Calculated properties

| Formula | Case | Functional | Remark | ¹¹⁵In C_Q [MHz] |
|---|---|---|---|---|
| low-density amorphous InGaZnO₄ (5.53 g/cm³) | In atom (bonded to 6 O; 3.79 Å from the defect) at an O vacancy (charge 0; the missing O was bonded to 1 In, 1 Ga and 1 Zn; nearest metals Zn at 2.2 Å, In at 2.2 Å, Ga at 2.6 Å, Zn at 3.2 Å and Zn at 3.3 Å) | LAK on r2SCAN geometries | such values missed their lab check, which had only other elements; a learned potential made the glass; it may ionize in a larger cell; the sign means little, as η is near 1 | 227 |